Calculated properties

compound; space group; method; lightness (L*); CIE a*; CIE 1976 b* coordinate; chroma C*
Y-Mg-Pd compound YMg₄Pd₁₅; P4/mmm, #123; r2SCAN; 78; 2; -4; 4
La₂Pt₄GaAs₃ (lanthanum platinum gallium arsenide); P4̄m2, #115; r2SCAN; 73; 1; 2; 2
Sc-Ta-Fe compound ScTaFe₂; P4/mmm, #123; r2SCAN; 78; 0.00; -2; 2
SrAu6Al; R-3m; r2SCAN; 85; -1; 4; 4
Y4ScIn2; R-3m; r2SCAN; 75; 1; 8; 8
La6Au5Zn; Immm; r2SCAN; 84; -9; 12; 15
ScGe₂ (scandium digermanide); I4₁/amd, #141; r2SCAN; 79; 3; 2; 4
Ag-In-Al compound Ag₉InAl₂; P4/mmm, #123; r2SCAN; 91; 0.00; 9; 9
Sr₂Au₄Ge₃Bi; P4̄m2, #115; r2SCAN; 74; -2; -3; 3
Pd-Cu-Sn compound Pd₆Cu₂Sn; C2/m, #12; r2SCAN; 84; 0.00; 5; 5
Y5Sb4As; I4/mmm; r2SCAN+rVV10; 68; 0.00; 1; 1
Sc₂HfP (scandium hafnium phosphide); Cmcm, #63; r2SCAN; 76; -3; 9; 9